Calculated properties

1. ordered Mg0.5Cd0.5Cl2, freestanding sheet: LDA electron affinity 4.07 eV